{"compound": "(100) tetragonal TbNiSb2 surface", "space_group": "P4/nmm", "system": "8.6 Å slab", "method": "HSE06", "remark": "doubtful: it includes the strain energy of another functional's geometry", "E_surf [J/m²]": -0.08}
{"compound": "NbRu2NiAl2", "space_group": "Amm2", "system": "(010) surface, 4.2 Å film", "method": "HSE06", "remark": "doubtful: it includes the strain energy of another functional's geometry", "E_surf [J/m²]": 2.26}
{"compound": "(11-20) trigonal Mg2Ag3In surface", "space_group": "P-3m1", "system": "9.4 Å slab", "method": "PET-MAD-S 1.6 (machine-learned potential)", "E_surf [J/m²]": 0.81}
{"compound": "(110) tetragonal Rh4CoAl5 surface", "space_group": "P4/mmm", "system": "8.3 Å slab", "method": "HISS", "remark": "doubtful: it includes the strain energy of another functional's geometry", "E_surf [J/m²]": 2.20}
{"compound": "(101) tetragonal iron disilicide surface", "space_group": "P4/mmm", "system": "9.5 Å slab", "method": "HSE06", "remark": "doubtful: it includes the strain energy of another functional's geometry", "E_surf [J/m²]": 1.73}
{"compound": "(101) tetragonal NiCuIn4 surface", "space_group": "P4/mmm", "system": "7.1 Å slab", "method": "PBEsol", "E_surf [J/m²]": 0.92}
{"compound": "Ta3MoSi2", "space_group": "Fmm2", "system": "(110) surface, 8.7 Å film", "method": "HSE12s+SOC", "remark": "doubtful: it includes the strain energy of another functional's geometry", "E_surf [J/m²]": 2.69}
{"compound": "(0001) hexagonal MnNi3 surface", "space_group": "P63/mmc", "system": "4.0 Å slab", "method": "HISS", "remark": "doubtful: it includes the strain energy of another functional's geometry", "E_surf [J/m²]": 1.24}
{"compound": "W2Mo8Cr", "space_group": "C2/m", "system": "(100) surface, 7.6 Å film", "method": "PBEsol", "E_surf [J/m²]": 3.81}
{"compound": "(110) orthorhombic La2AuCu surface", "space_group": "Pmn21", "system": "7.9 Å slab", "method": "SevenNet-l3i5 (machine-learned potential)", "E_surf [J/m²]": 0.53}
{"compound": "(11-20) trigonal CsInBiH surface", "space_group": "P3m1", "system": "4.8 Å slab", "method": "AM05", "E_surf [J/m²]": 0.29}
{"compound": "(100) tetragonal PbSn4S5 surface", "space_group": "I4", "system": "4.6 Å slab", "method": "HISS", "remark": "doubtful: it includes the strain energy of another functional's geometry", "E_surf [J/m²]": 0.17}